bare (111)-oriented iridium surface, surface Ir atom (bonded to 9 Ir, and to N of the adsorbate; 0.1 Å above the adsorbate-free surface's top heavy atom; one of 2 alike) beside the adsorbed product of the step Ti(NMe2)4 → Ti(NMe2)3* + NMe2*, surface concentration Γ = 0.98 nm⁻² by RPBE ΔSCF on r²SCAN+rVV10 geometries (remark: its lab check passed, but had no case like this; the product may have lower forms) => core-level Ir 4f7/2 binding energy (from the Fermi level, calibrated to one measured line) 60.53 eV, core-level Ir 4f7/2 binding-energy shift (relative to the substrate's own line) -0.28 eV